orthorhombic AlB<sub>5</sub>P<sub>6</sub> (space group Amm2) by PBE+D3(BJ) -> volume 16.3 Å³/atom
monoclinic LuScN<sub>2</sub> (space group C2/m) by PBE -> volume 12.5 Å³/atom
trigonal ordered In<sub>0.5</sub>Al<sub>0.5</sub>N (space group P3m1), ε_[0001] = +3%, uniaxial by WC -> theoretical band gap 0.43 eV; vs experiment: In0.5Al0.5N (alloy, wurtzite, P63mc): optical gap 2.56 eV (film, sputtered on sapphire, degenerate n-type 10^20-10^21 cm-3, Burstein-Moss shifted)
monoclinic ordered In<sub>0.25</sub>Ga<sub>0.75</sub>Se (space group Cm), ε = +2.25% along [100], all other strain components zero by HSE06@PBE -> theoretical band gap 1.37 eV
In3Ga2AlSb6 (space group P3m1) by PET-OMat-S+D3(BJ) (machine-learned potential) -> volume 32.0 Å³/atom
monoclinic ordered SnS<sub>0.5</sub>Se<sub>0.25</sub>Te<sub>0.25</sub> (space group C2/m), at the lattice parameters of Pb<sub>4</sub>S<sub>2</sub>SeTe by r2SCAN -> mean distance to the nearest neighbour 2.920 Å, mean distance from the Sn site to its 6 nearest neighbours 3.085 Å
tetragonal ordered W<sub>0.5</sub>Mo<sub>0.5</sub>O<sub>3</sub> (space group P4/nmm) by r2SCAN -> mean electron effective mass 0.26 m_e
monoclinic Sr<sub>2</sub>ZnWO<sub>6</sub> (space group P2<sub>1</sub>/c) by GLLB-SC (remark: doubtful) -> hole mass (harmonic mean over directions) 0.914 m_e
orthorhombic TiTaRuCo (space group Pmmm) by PBEsol -> net magnetic moment 0.38 μB/atom
rhombohedral Zr<sub>2</sub>Nb<sub>2</sub>MoC<sub>5</sub> (space group R-3m) by PET-OMat-S (machine-learned potential) -> shear modulus (Hill average) 156.9 GPa, Young's modulus (Hill average) 391.7 GPa, elastic constant C11 454.2 GPa, elastic constant C12 149.8 GPa, elastic constant C13 172.4 GPa, elastic constant C33 437.9 GPa
trigonal K<sub>2</sub>Mn<sub>2</sub>Sn<sub>2</sub>O<sub>7</sub> (space group P-31m) by PBE+U -> largest spin moment on one atom 4.610 μB
trigonal ordered CdS<sub>0.25</sub>Se<sub>0.25</sub>Te<sub>0.5</sub> (space group P3m1), -0.75% isotropic strain within the (0001) plane by r2SCAN+D3(BJ) -> theoretical smallest direct gap 0.533 eV